According to PBEsol, K₃F₂Cl [P-3m1] has a bulk modulus B of 27 GPa.

At the r2SCAN level, zircon-type BNbO₄ shows a bulk modulus B of 280 GPa.

At the PBEsol+SOC level, LaYInZn [F-43m] shows a bulk modulus B of 59 GPa.

According to PBEsol, TaVAl [Imma] has a bulk modulus B of 184 GPa.

According to PBEsol, Cd₃AsBr₃ [Pm] has a bulk modulus B of 15 GPa.

According to PET-OMat-S (machine-learned potential), Mg2ScSn [P4/mmm] has a bulk modulus B of 53 GPa.

According to PBEsol, ordered Mg₁.₅Zn₀.₅CuSi [P3m1] has a bulk modulus B of 54 GPa.

According to PET-OMat-S (machine-learned potential), Pd2AgAl [P4/mmm] has a bulk modulus B of 127 GPa.

According to PET-OMat-S (machine-learned potential), La₃AuN₃ [P4/mmm] has a bulk modulus B of 113 GPa.

At the PBEsol level, NiGaGe [P4/nmm] shows a bulk modulus B of 115 GPa.

At the PBEsol level, Sr₂SiO₄ [P2₁/m] shows a bulk modulus B of 66 GPa.

According to PET-OMat-S (machine-learned potential), MgZrRuRh [P4mm] has a bulk modulus B of 137 GPa.

At the PBEsol level, Li₂ScYSe₄ [P2/m] shows a bulk modulus B of 48 GPa.

At the PBEsol level, NbPd5Zn [P4/mmm] shows a bulk modulus B of 176 GPa.

According to PBEsol, NbAgNi4 [F-43m] has a bulk modulus B of 221 GPa.

At the PBEsol level, ZrNbC [R3m] shows a bulk modulus B of 171 GPa.

According to PET-OMat-S (machine-learned potential), TaAu [Pmma] has a bulk modulus B of 187 GPa.

At the PET-OMAD-S (machine-learned potential) level, ordered Cd₀.₅Zn₀.₅Se₀.₇₅Te₀.₂₅ [Pm] shows a bulk modulus B of 52 GPa.

According to PBEsol, RaSrPd2O6 [P3m1] has a bulk modulus B of 66 GPa.

At the EAM (force field) level, NiAgCu2 [P2/m] shows a bulk modulus B of 114 GPa.

According to PBEsol, Ca₃Al₂GaSi₂NbO₁₄ [C2] has a bulk modulus B of 108 GPa.

At the SevenNet-l3i5 (machine-learned potential) level, BaMgBiH [P4/nmm] shows a bulk modulus B of 31 GPa.

At the HSE06 level, ScPdCoGa [F-43m] (remark: not the ground state) shows a bulk modulus B of 120 GPa.

At the SevenNet-0+D3(BJ) (machine-learned potential) level, half-Heusler ZrPdGe shows a bulk modulus B of 141 GPa.